| Formula | Space group | Case | Functional | Remark | Result |
|---|---|---|---|---|---|
| amorphous Ga-Zn oxide (Ga:Zn = 1:5) | - | O atom (bonded to 1 Ga and 2 Zn at 1.82 to 1.93 Å), defect-free, quenched sample 5 | r2SCAN with semicore states | such values missed their lab check; a learned potential made the glass | quadrupole coupling C_Q of ¹⁷O 5.89 MHz |
| hydroxylated monoclinic ZrO2(001), with 7.5 bridging OH per nm², after adsorbing 3.7 HCl per nm² | - | 1.07 nm² cell | r2SCAN+rVV10 | from a provisional projection | mean ICOHP of the intact back bonds to Zr before the modification (surface O bonded to 1 H of the added atoms) -6.25 eV; mean ICOHP of the intact back bonds to Zr after the modification (surface O bonded to 1 H of the added atoms) -4.48 eV |
| bixbyite diindium trioxide | - | tellurium substituting for oxygen, net spin moment: 1 μB for charge +3, 0 μB for charge +2, metastable defect configuration for charge +2 | HISS + one-dimensional multiphonon theory with HSE06 coupling | it has rearranged away from the named sites; one charge is never the lowest (negative U); from an extrapolated curve; such values missed their lab check badly, and real capture can be far faster | direct multiphonon capture cross-section at 300 K (electron capture at charge +3) 1.9e-14 cm² |
| amorphous In-Ga-Zn oxide (In:Ga:Zn = 2:1:1) | - | O atom (bonded to 1 In and 2 Ga; 2.72 Å from the defect) at an O vacancy with one H 3.4 Å away (charge -1; as H on metal; the missing O was bonded to 3 In and 1 Zn; the metals nearest to the vacant site are Ga at 1.6 Å, In at 1.7 Å, In at 2.4 Å, Zn at 3.0 Å and In at 3.6 Å) | HSE06 on r2SCAN geometries | such values missed their lab check; a learned potential made the glass; metals trap two of the electrons, and in HSE06 such forms are almost never as stable as charge +1 | quadrupole coupling C_Q of ¹⁷O 4.95 MHz |
| gallium monophosphide | #216 | Ga-site Cu impurity at the Lomer edge dislocation with P core, Burgers vector 1/2⟨110⟩, line along ⟨110⟩, glide plane (001), core structure: 5/7 ring, one defect per 15.4 Å of line | r2SCAN | this method missed its lab check in Si; includes the potential of a charged line, which depends on the cell; the crystal between the cell's cores is strongly sheared | binding energy to the dislocation (positive if they attract, Fermi level 0.34 eV above the valence band) 0.98 eV; binding energy to the dislocation (positive if they attract, Fermi level 1.14 eV above the valence band) 1.27 eV |
| Q³ α-cristobalite SiO₂(101) surface (4.9 SiOH nm⁻²) | - | band of the Si-O stretch of OH bonded to Si (mixed with the bend of OH bonded to Si; motion of the slab's own bonds; 6 modes per cell) at the reacting site before the step O-H* + Mo(NMe2)4 → O-Mo(NMe2)3* + HNMe2, computational cell 1.6 nm² in area | PBEsol | not checked against measurements | infrared intensity (per cell, field normal to the surface) 400 km/mol |
| SiO2 on Si(001) (model 3) | - | O atom (bonded to 2 Si at 1.61 to 1.62 Å with an angle of 155°; 4.1 Å from the defect's centre; 0.3 Å into the amorphous SiO2 from the interface) at a Si vacancy with added 3 H (charge 0; spin moment 1 μB; 3.3 Å into the Si from the interface) in a stack | PBEsol ΔSCF on HSE06 geometries | atoms' shifts narrowly missed their lab check; one small model of the interface; the mean of any spin-split line | core-level O 1s binding-energy shift (relative to the same atom without the defect) 0.02 eV |
| transition state in the aqueous cleavage of the Sn-N bond of SnF3-NHSn(OH)3 (a cluster model of the oxidised surface of a nitride of Sn) by acid hydrolysis with H3O⁺ | - | 3 further explicit waters, etchant at 1 mol/L, hydrolysis; at this point: Sn-N breaks and H transfer | B3LYP-D4/C-PCM | - | Sn-N distance (bond to the leaving group) 3.246 Å; magnitude of the imaginary frequency 111 cm-1 |
| cobalt monosilicide | #198 | V_Co–B complex, B coordinated by 3 Co and 4 Si | PBEsol on rescaled r2SCAN geometries | not checked against measurements | binding energy of interstitial B to the vacancy (positive if they attract, without zero-point energy) 0.57 eV; binding energy of interstitial B to the vacancy (positive if they attract, with zero-point energy from r2SCAN) 0.62 eV |
| Ge(100)-(2×1), with one H on each dimer atom | - | etch step (*Ge)2(*GeH)Ge(OH) + H2O(g) + H2O(g) → (*Ge)(*GeH)Ge(OH)2 + *GeH + H2O(g) (H2O breaking the Ge-Ge back bond, with a second H2O as the proton's relay), 1.28 nm² cell | RPBE//r2SCAN+rVV10 | r2SCAN+rVV10 missed its lab check on barriers | activation barrier (from the adsorbed state) 1.99 eV; transition-state energy (relative to the separated reactants) 1.85 eV; reverse barrier (from the adsorbed products) 1.02 eV |
| cyclo[CH(SiI)CHCHCHCH](ads) → Cp(ads) + SiI(ads) on Si-terminated ZrSi₂(021), axes c < a < b | - | - | RPBE//rev-vdW-DF2 | - | activation barrier from the adsorbed reactant 0.24 eV |
| initially bare 4H-SiC(11-20), after adsorbing 1.9 Br per nm² | - | reaction HBr(g) → Br(surface) + 1/2 H2(g), 1.07 nm² cell | r2SCAN+rVV10 | this method missed its lab check on metals | mean reaction energy (from zero up to this coverage) -1.43 eV |
| gas-phase protolysis Rh(EtCp)(chd) + HBr → Rh(chd)Br + EtCpH | - | EtCpH: 1-ethylcyclopentadiene, chd: 1,3-cyclohexadiene | r2SCAN-D4//ωB97X-D3(BJ) | the same calculation in ωB97M-V missed its lab check on activation energies; the saddle lies below the separated products | activation enthalpy at 298 K (from separated reactants, singlet path) 36.8 kJ/mol |
| a-SiOC (9 at.% C, H-free, Si₄₂C₁₀O₆₄ supercell) | - | reaction Si-C + CH3OH → Si-OCH3 + H-C of one molecule with one Si-C bond, one 1.94 Å bond chosen for a low-energy saddle point, first shell 3 O + 1 C around the attacked Si and 4 Si around the leaving C, whose remaining bonds make angles of 106°, 110° and 114° with that bond | r2SCAN+rVV10 | this method missed its lab check on reaction energies; the glass is a bond-switching model | reaction energy (from the free gas and the empty glass, negative if favourable) -1.30 eV |
| diamond cubic elemental silicon | - | substitutional bismuth dopant, charge 0, spin 1/2, about Td symmetry, nucleus: Si with 4 Si at 2.36 Å, 3.86 Å from the atom with the most spin, mean of 12 alike | HSE06 | the cell is far too small for this state | net spin on the atom (in its Voronoi cell) 0.009 electrons; net p spin on the atom (in its PAW sphere) 0.001 electrons; net d spin on the atom (in its PAW sphere) 0.001 electrons |
| dissociation of adsorbed HCHO into adsorbed CH₂ and O on the Ir(111) surface precovered with 1.9 MeCp ligands per nm² | - | slab area 1.61 × 10⁻¹⁴ cm² per cell | harmonic transition-state theory on RPBE//rev-vdW-DF2 | an adsorbed state may be short-lived | log10 of the backward rate constant in s⁻¹ (300 °C, per site at unit coverages) 3.5 |
| CH3COOH/TiC(100) (clean surface) | - | molecularly adsorbed at 0.82 per nm² | r2SCAN+rVV10 | this method missed its lab check | adsorption energy (negative if bound) -1.10 eV |
| unfunctionalized (101̄0) face of ZnO in the wurtzite structure | - | C atom (in C2H6In; bonded to 3 H and In; one of 2 alike) of the adsorbed product of the step InMe3 → InMe2* + Me*, θ = 0.75 nm⁻² | r2SCAN+rVV10 | the product may have lower forms | shortest bond length C-H 1.09 Å; longest bond length C-H 1.10 Å; bond length C-In 2.16 Å; height above the adsorbate-free surface's top heavy atom 2.6 Å |
| MgO/ZnO superlattice (rock salt, (001) orientation) | - | fully relaxed P4/mmm cell, repeat of 1 + 1 cation layers | DD-PBE0 on r2SCAN+rVV10 geometries | not checked against measurements | calculated band gap 4.14 eV |
| amorphous Hf2Si2O5N2 | - | reaction Si-N + H2 → Si-H + H-N of one molecule with one Si-N bond, at one 1.68 Å bond picked as typical, with the attacked Si bonded to 2 O and 2 N, and the leaving N to 2 Si and 1 Hf at angles of 126° and 134° to the bond, before the molecule comes | r2SCAN+rVV10 | a learned potential made the glass | Bader charge of the attacked Si 3.18 e; Bader charge of the leaving N -2.19 e |
| amorphous phase of In-Ga-Zn-O with 1:4:1 cation stoichiometry | - | O atom (bonded to 2 Ga and 1 Zn; 3.50 Å from the defect) at interstitial H (charge +1; as a hydroxyl; nearest metals Ga at 2.3 Å, Zn at 2.3 Å, Ga at 2.4 Å, Ga at 2.5 Å and In at 2.8 Å) | HSE06 on r2SCAN geometries | such values missed their lab check; a learned potential made the glass | quadrupole coupling C_Q of ¹⁷O 5.21 MHz |
| amorphous Si2N2O with 1.7 NH2, 3.4 OH and 3.4 NH per nm² | - | I atom (bonded to Hf; accepting an H bond from N; one of 3 alike) of intact adsorbed HfI4, coverage 0.85 per nm² | r2SCAN+rVV10 | one small patch, and a learned potential made the glass; the surface is metastable, as it has a lower form; a bond of the surface opens | bond length I-Hf 2.81 Å; hydrogen-bond length from H to its acceptor (accepted from N) 2.93 Å; height above the adsorbate-free surface's top heavy atom 1.0 Å |
| HfO2 | Pca21 | La on Hf's site, net spin 1 μB at charge 0 and 0 μB at charge -1 | DD-r2SCAN | the same atoms are lower as another defect; such values missed their lab check | vertical emission energy if radiative (electron capture at charge 0) 4.11 eV; vertical photoionization energy (hole release from charge 0) 2.76 eV |
| K/Ta co-substituted Sr₄Ti₃O₁₀ (Ruddlesden-Popper phase, 2 K replacing Sr and 2 Ta replacing Ti in 2 f.u.) | - | lowest-energy arrangement found, stress-free, in C2, axes from the undistorted RP structure with a ≤ b | LDA | not checked against measurements; the Ruddlesden-Popper cell can't hold tilts that may lower it; includes local shifts around the defects | mean polar displacement of Ti along a 0.000 Å; mean polar displacement of Ti along b 0.000 Å; mean polar displacement of Ti along c 0.029 Å |